{"formula": "monoclinic HfO2", "sg": "P21/c", "case": "Ba on Hf's site next to Nb on Hf's site, charge -2, spin 1/2, about C1 symmetry, nucleus: Hf with 7 O at 2.05 to 2.23 Å, 3.37 Å from the atom with the most spin", "xc": "DD-PBE0 on HSE06 geometries", "remark": "hardly checked against measurements for such a metal; the isotropic part lacks core polarization", "isotropic hyperfine coupling constant of ¹⁷⁷Hf [MHz]": 16.2, "dipolar ¹⁷⁷Hf hyperfine coupling constant T (A∥ = a_iso + 2T) [MHz]": 0.35}
{"formula": "a-SiO2 (4.1 OH/nm²)", "case": "band of the symmetric C-H stretch of CH2 bonded to C and N (2 modes per cell) at the reacting site after the step O-H* + SiMe3(NEt2) → O-SiMe2(NEt2)* + CH4, A_cell = 1.5 nm²", "xc": "DFT-PBEsol", "remark": "not checked against measurements; one small patch, and a learned potential made the glass; the product may have lower forms; rough, from few k-points", "infrared band strength per cell, summed over the two in-plane axes [km/mol]": 49}